An O atom (bonded to H and C, and to In of the surface; donating an H bond to O) of intact adsorbed HCOOH on hydroxyl-terminated bixbyite In2O3(111) with 3.4 bridging OH groups per square nanometer (adsorbed at a surface density of 0.56 × 10¹⁴ per cm²) was studied in PBEsol ΔSCF on r²SCAN+rVV10 geometries (remark: at best metastable, as a reacted form is lower), where its O 1s binding energy (referenced to the vacuum level of the adsorbate-free surface, calibrated to one measured line) equals 536.52 eV and its O 1s CLS relative to the substrate component equals 2.46 eV. Within rev-vdW-DF2, CH3CH(CH3)OH* → CH3CH(CH2)OH* + H* on Mo(110) already carrying 4.5 × 10¹⁴ N(CH3)2/cm² (surface cell area 1.12 nm²) (remark: this method missed its lab check on clean surfaces' barriers; the layer rearranges into a higher form than its reference, and a lower one may exist) is found to have an Ea from the adsorbed reactant of 1.00 eV and an energy of the activated complex relative to the reactant in the gas phase of 0.67 eV. The reaction OH* + NH3 → NH2* + H2O (surface group's replacement) on hydroxylated monoclinic HfO2(-111), with 2.3 terminal OH and 2.3 bridging OH per nm² (1.31 nm² cell) was studied in RPBE//r²SCAN+rVV10 (remark: not checked against measurements; no saddle was found; the barrier may be largely the molecule's release from another site), where its activation energy Ea measured from the adsorbed state equals 1.50 eV. Within RPBE, P diffusion along the coincidence interface of Ru(0001) with Ti-terminated TiN(111) (matched at 16:13 surface cells, rotated by 13.9°, TiN strained by 0.3% and 0.3%) (remark: the same calculation in r2SCAN missed its lab check; an idealized interface) is found to have a substitutional P energy relative to the most stable P site there of 0.00 eV, an energy difference between the substitutional P–vacancy pair on Ru sites and the most stable state of P there of 1.29 eV and an energy penalty for P as an interstitial or interstitialcy relative to its most stable state there of 1.98 eV. A metal with a share of the trapped electrons at an O vacancy holding one H (charge -1; with two electrons trapped on metals) in amorphous multicomponent oxide with In, Ga and Zn cations in a mole ratio of 4:2:3 was studied in LAK ΔSCF on r²SCAN geometries (remark: not checked against measurements; a learned potential made the glass; most sites may ionize in a larger cell; most sites are probably less stable than at charge +1), where its site-to-site variation (1σ) in the Zn 2p core-level shift across the 5 sites where the atom in question is Zn equals 0.22 eV. NH2 adsorbed on O-precovered Rh(111) with 11.9 O atoms per nm² (surface cell area 1.01 nm²) was studied in RPBE//rev-vdW-DF2 (remark: the same calculation in rev-vdW-DF2 missed its lab check on clean surfaces), where its ΔEf [NH3(g)/H2(g) reference] equals 0.76 eV and its shift in adsorption energy vs. the clean surface (positive if weaker) equals 0.68 eV. The reaction Hf-O + NH3 → Hf-NH2 + H-O of one molecule with one Hf-O bond in amorphous HfAl2O5 (at one 2.12 Å bond picked as typical, with the attacked Hf bonded to 6 O, and the leaving O to 2 Al and 1 Hf at angles of 117° and 132° to the bond, at the transition state) was studied in r²SCAN+rVV10 (remark: a learned potential made the glass; other bonds change too; the attacked bond doesn't fully break), where its magnitude of the imaginary frequency with all other glass atoms fixed equals 106 cm⁻¹, its Hf(attacked)–O(leaving) distance equals 2.13 Å, its distance between the attacked Hf and the N of the molecule equals 2.58 Å, its distance between the N of the molecule and the transferred H equals 1.75 Å and its separation between the departing oxygen and the hydrogen being transferred equals 0.98 Å. Within LAK on r²SCAN geometries, an O atom (bonded to 3 In; 3.27 Å from the defect) at an O vacancy (charge +2; the missing O was bonded to 2 In and 2 Zn; nearest metals Zn at 2.2 Å, In at 2.3 Å, In at 2.5 Å, Zn at 2.5 Å and In at 3.4 Å) in amorphous multicomponent oxide with In, Ga and Zn cations in a mole ratio of 10:1:1 (remark: such values missed their lab check; a learned potential made the glass) is found to have an oxygen-17 quadrupolar coupling C_Q of 4.29 MHz. The reaction Sr-O + NH3 → Sr-NH2 + H-O of one molecule with one Sr-O bond in amorphous phase of SrTiO3 (at one 2.79 Å bond picked as typical, with the attacked Sr bonded to 8 O, and the leaving O to 3 Ti and 2 Sr at angles of 75°, 83°, 88° and 161° to the bond) was studied in r²SCAN on r²SCAN+rVV10 geometries (remark: barely checked against measurements; a learned potential made the glass; other bonds change too; probably about 0.2 eV too low, to judge by coupled cluster on molecules; the search is unsure in glasses with a metal; the attacked bond doesn't fully break), where its relative TS energy ΔETS (w.r.t. the gas-phase reactant and guest-free glass) equals 1.96 eV and its barrier height from the molecule's lowest-energy configuration adjacent to the bond equals 0.57 eV. The hafnium–magnesium complex (Hf_Al–Mg_Al) in alpha-Al2O3 (R-3c) (charge +1, spin 1/2, about C1 symmetry, nucleus: O with 3 Al at 1.86 to 1.95 Å and 1 Mg at 2.10 Å, 2.71 Å from the atom with the most spin) was studied in HSE, where its oxygen-17 hyperfine interaction tensor eigenvalue closest to zero equals 1.10 MHz, its ¹⁷O A-tensor eigenvalue of intermediate magnitude equals 1.15 MHz, its largest-magnitude principal value of the ¹⁷O hyperfine tensor equals -10.9 MHz and its core contribution to the ¹⁷O Fermi contact term equals 3.08 MHz. Within r²SCAN, cleavage fracture on (100) planes in PbSe (Fm-3m) (lead and selenium in the top layer of each fracture surface, split between planes spaced 3.09 Å apart) is found to have an unrelaxed separation energy at an opening displacement of 1.4 Å of 0.461 J/m2, an unrelaxed separation energy at an opening displacement of 1.9 Å of 0.534 J/m2, an unrelaxed separation energy at an opening displacement of 2.6 Å of 0.579 J/m2, an unrelaxed separation energy at an opening displacement of 3.6 Å of 0.599 J/m2 and a decohesion energy for complete rigid separation of 0.603 J/m2. Within HSE06 on r²SCAN geometries, an O atom (bonded to 2 In and 2 Ga; to 2 In and 1 Ga without the defect; 2.86 Å from the defect) at an O vacancy holding one H (charge -1; as H on metal; the missing O was bonded to 2 In, 1 Ga and 1 Zn; nearest metals Zn at 1.8 Å, Ga at 2.0 Å, In at 2.2 Å, In at 2.6 Å and In at 3.3 Å) in amorphous multicomponent oxide with In, Ga and Zn cations in a mole ratio of 3:2:1 (remark: such values missed their lab check; a learned potential made the glass; it may ionize in a larger cell; metals trap two of the electrons, and in HSE06 such forms are almost never as stable as charge +1; includes a lasting rearrangement of the glass) is found to have an oxygen-17 quadrupolar coupling C_Q of 3.22 MHz. layered hexagonal phase of AlN containing gallium at 4.17% and lanthanum at 4.17% of the cation sites, constrained to stay flat (zero external stress, random alloy modelled by one Al44Ga2La2N48 SQS) was studied in HSE06 on r²SCAN+rVV10 geometries (remark: not checked against measurements), where its ΔEv relative to wurtzite (anion alignment) equals 0.81 eV and its lowest unoccupied level relative to that of the wurtzite phase, aligned at the anions equals 0.08 eV. Within transition-state theory on rev-vdW-DF2//r²SCAN+rVV10, the reaction N-H* + B(OMe)3 → N-B(OMe)2* + MeOH (first ligand exchange) on β-Si3N4(0001) with respective NH2 and NH surface densities of 6.0 and 6.0 nm⁻² (1.50 nm² supercell) (remark: r2SCAN+rVV10 missed its lab check on barriers) is found to have a log10(kf/s⁻¹) at 100 °C starting from the adsorbed pre-reaction complex of -2.1, a log10(kf/s⁻¹) at 200 °C starting from the adsorbed pre-reaction complex of 0.8, a log10(kf/s⁻¹) at 300 °C starting from the adsorbed pre-reaction complex of 2.7 and a log10(kf/s⁻¹) at 400 °C starting from the adsorbed pre-reaction complex of 4.0. the reaction ZrCpCl3* → ZrCpCl2* + Cl* on Si-terminated ZrSi2(021) (axes c < a < b) was studied in r²SCAN+rVV10//rev-vdW-DF2 (remark: the same calculation in rev-vdW-DF2 missed its lab check; the barrier may be too low, as DFT didn't follow the whole path), where its Ea from the adsorbed reactant equals 0.12 eV and its energy of the activated complex relative to the reactant in the gas phase equals -1.42 eV. Within RPBE//r²SCAN+rVV10, the ligand transfer F* + BCl3 → Cl* + BFCl2, which hands Cl to a top Ga atom (originally bonded to 3 F and 2 O) on F-terminated β-Ga2O3(010) (11.6 F/nm²) (1.37 nm² surface cell) (remark: not checked against measurements; the surface is metastable, as it has a lower form) is found to have a ΔE of the deepest bound state found vs. the separated reactants of -0.37 eV. A Zr atom (bonded to 5 O at 2.00 to 2.13 Å; 2.4 Å from the defect's centre; 0.4 Å into the amorphous ZrO2 from the interface) at an O vacancy (charge 0; 2.0 Å into the amorphous Al2O3 from the interface) in a stack of a-ZrO2 on a-Al2O3 was studied in HSE06 ΔSCF (remark: atoms' shifts narrowly missed their lab check; one small model of the interface), where its Zr 3d chemical shift relative to the same atom in the absence of the defect equals -0.44 eV. the short-circuited TiN(111)/Pca2_1-ZrO2(001)/TiN(111) heterostructure with each electrode terminated by its Ti plane (8 cation planes thick, rock-salt TiN strained to fit the film, abrupt single-domain model, polarization counted from cubic fluorite, with 1/2 F added for each outermost cation at its top interface) was studied in TASK on r²SCAN+rVV10 geometries (remark: not checked against measurements; a band edge is near the Fermi level in r2SCAN+rVV10, so carriers may spill into the film; electrons in the film probably pin an interface's barrier; such voltages were far off in lab checks, mostly with the wrong sign), where its (φn^top − φn^bottom)/e at zero displacement field equals 0.40 V. the gas-phase ion-pair formation e⁻ + ZnMe2(NHMe2) → ZnMe(NHMe2)⁺ + CH3⁻ + e⁻ was studied in CCSD(T)//ωB97X-D3(BJ) (remark: not checked against measurements), where its thermochemical threshold Eth(0 K) equals 7.86 eV. A free-standing 0.43 nm thick (10-11) film of NbSi2 (P6222) (11 atomic layers, both faces Si-terminated and cut 0.67 Å above the next Si layer, 300 K, current along [11-2-3]) was studied in RPBE on rescaled r²SCAN geometries (remark: not checked against measurements; the relaxation wasn't fully converged; functionals differ widely on its moments; very sensitive to the Fermi level), where its ballistic Landauer conductance per unit width at μ − EF = -0.2 eV equals 2.01 G₀/nm, its ballistic Landauer conductance per unit width at μ − EF = -0.1 eV equals 1.66 G₀/nm, its ballistic Landauer conductance per unit width at μ − EF = +0.1 eV equals 2.05 G₀/nm and its ballistic Landauer conductance per unit width at μ − EF = +0.2 eV equals 1.58 G₀/nm. Within optB88-vdW//rev-vdW-DF2, the reaction Ru(Me-amd)2(CO)2(g) + 17/2 O2(g) → Ru(s) + 6 CO2(g) + 4 HCN(g) + 7 H2O(g) (Me-amd: N,N'-dimethylacetamidinate) (remark: this method missed its lab check, putting depositions too far uphill) is found to have a reaction energy from total electronic energies of -29.60 eV, a ΔG_rxn (200 °C, each gas at 1 bar) of -34.87 eV, a ΔG_rxn (300 °C, each gas at 1 bar) of -35.91 eV and a ΔG_rxn (400 °C, each gas at 1 bar) of -36.95 eV. A Si atom (in ClSi; bonded to Cl, and to 4 W of the surface) of reacted SiCl2 (split into ClSi (on W) and Cl (on W)) on adsorbate-free W (110) facet (adsorbed at a surface density of 0.88 × 10¹⁴ per cm²) was studied in PBEsol ΔSCF on r²SCAN+rVV10 geometries (remark: its lab check passed, but had no case like this; other products may be lower), where its Si 2p3/2 core-level binding energy (CLBE, Fermi-level reference, aligned to one measured peak) equals 99.47 eV. the fourth intermediate in the aqueous cleavage of the Si-N bond of SiF3-NHSiH3 (a cluster model of silicon nitride) by F⁻ (6 further explicit waters, etchant at 1 mol/L, associative path; at this point: adduct) was studied in B3LYP-D4/C-PCM, where its Si-N bond distance (bond to the leaving group) equals 1.992 Å, its d(Si–O) of the new bond equals 1.746 Å and its ∠(new bond, bond to LG) equals 89 degrees. The manganese–vacancy complex (Mn_Ga–v_Ga) in wurtzite GaN (P63mc) (charge 0, spin 5/2, about Cs symmetry, nucleus: Mn with 4 N at 1.72 to 1.98 Å, part of the defect and with the most spin) was studied in PBEsol on HSE06 geometries (remark: may be spin-contaminated; not a gapped ground state in this method), where its site spin magnetisation (Voronoi-cell integration) equals 2.724 electrons. Within r²SCAN, a Zn atom (bonded to 4 O; 2.67 Å from the defect) at interstitial H (charge -1; as H on metal; nearest metals Zn at 1.6 Å, In at 2.0 Å, Zn at 2.4 Å, Zn at 2.7 Å and Zn at 3.1 Å) in amorphous InZnO_x (In/Zn = 1/1) (remark: not checked against measurements; a learned potential made the glass; usually not the lowest form at this charge; includes a lasting rearrangement of the glass; without the cell's charged background, about 0.2 eV higher per unit of positive charge; with the core hole its sign may differ) is found to have an initial-state Zn 1s core-level binding energy shift relative to the Zn average in the defect-free film of -0.01 eV and an initial-state Zn 1s core-level binding energy shift relative to the same atom in the defect-free structure of -0.01 eV. Molybdenum at the indium position (Mo_In) in wurtzite InN (charge state +3, free-carrier scattering neglected, defect concentration 1 × 10²⁰ cm⁻³, T = 300 K, RTA) was studied in PBEsol (partly with r²SCAN force constants) + T-matrix and Boltzmann transport (remark: the same calculation in r2SCAN missed its lab check on dopants that give free carriers; the defect's scattering is probably a little low; the change in the bonds probably reaches beyond the atoms calculated; from a small supercell, whose images affect the defect strongly; the host's gap nearly or wholly closes in this functional), where its cut-off frequency below which phonon modes account for 50% of the lattice heat conduction equals 1.4 THz and its phonon mean free path (MFP) at which cumulative κ reaches 50% of the total equals 460 nm. An ordered monolayer of the thiol C2H6S (R-SH → RS* + H*, R = ethyl, H* on a surface anion) on bare AlN(10-10) (4.32 molecules per nm², 2 per cell) was studied in rev-vdW-DF2, where its mean number of adsorbate–substrate bonds equals 1.5 per molecule and its average distance from the adsorbate's S to the surface Al atoms it is bonded to equals 2.39 Å. The reaction O-InEt2* + NH3 → O-InEt(NH2)* + C2H6 (co-reactant's ligand exchange; following O-H* + InEt3 → O-InEt2* + C2H6; the grafted In is bonded to one O and one OH of the surface) on (101) surface of α-cristobalite SiO2 with 4.9 Q³ silanols per nm² (1.63 nm² supercell) was studied in HSE06-D3(BJ)//r²SCAN+rVV10 (remark: r2SCAN+rVV10 missed its lab check on barriers; a lower path may exist), where its activation energy Ea measured from the adsorbed state equals 1.24 eV, its energy of the transition state with respect to the infinitely separated reactants equals 0.41 eV and its reverse barrier from the adsorbed products equals 1.28 eV. the transition state of the gas-phase ligand exchange Ti(N(CH3)2)3Cp + Al(CH3)3 → Ti(N(CH3)2)2(CH3)Cp + Al(N(CH3)2)(CH3)2 (S = 0 pathway) was studied in ωB97X-D3(BJ), where its Ti-N distance (breaking bond) equals 3.22 Å, its Mayer bond order (MBO) of the Ti–N bond being broken equals 0.10, its Al-C distance (breaking bond) equals 2.13 Å, its Mayer bond order (MBO) of the Al–C bond being broken equals 0.50, its Ti···C separation in the nascent bond equals 2.35 Å and its Mayer bond order of the forming Ti-C bond equals 0.71. An H atom (neighbours Zn at 1.53 Å (which has 3 O), In at 2.39 Å (6 O); nearest O at 2.49 and 2.52 Å) at an O vacancy with one H 4.2 Å away (charge -1; as H on metal; the missing O was bonded to 2 In and 1 Zn; the metals nearest to the vacant site are In at 1.6 Å, In at 1.8 Å, Zn at 2.2 Å, Zn at 2.6 Å and In at 3.4 Å) in a-InGaZnO4 (low density, 5.24 g/cc) was studied in HSE06 on r²SCAN geometries (remark: such values missed their lab check, which had only other elements; a learned potential made the glass; metals trap two of the electrons, and in HSE06 such forms are almost never as stable as charge +1), where its ²H quadrupole coupling constant C_Q equals 0.077 MHz and its asymmetry parameter η of the electric field gradient tensor equals 0.12. Zinc at the rhodium position (Zn_Rh) in RhSi (Pnma) was studied in optB86b-vdW on r²SCAN geometries (remark: not checked against measurements), where its defect formation energy of dissolved Zn, chemical potentials fixed by bulk Zn and bulk Rh equals 1.94 eV. O-vacancy defect near the interface between Al2O3 and Si(001) (d = 1.0 Å into a-Al2O3 from the lower Si(001) interface (interface 2), site bonded to 2×Al + 1×Si) was studied in TASK (remark: one site in one model; shallow levels aren't counted; a nearby site is lower; a lower state of another sort isn't counted), where its charge state stable for all Fermi levels in the Si band gap equals 0.00 e.